Calculated properties

r2SCAN+D3(BJ) gives rhombohedral Cs₃F₃O₃W (space group R3, rhombohedral) a heat of formation of -2.8 eV per atom. PET-OMat-S (machine-learned potential) predicts that monoclinic Cu₄ScSi₄Y₃ (space group C2/m, monoclinic) has a heat of formation of -0.7 eV per atom. r2SCAN predicts that Hf3SnO8 (space group P2) has a heat of formation of -3.3 eV per atom. PET-OMAD-S (machine-learned potential) gives tetragonal AsCaCs (space group P4/nmm, tetragonal) a heat of formation of -0.9 eV per atom.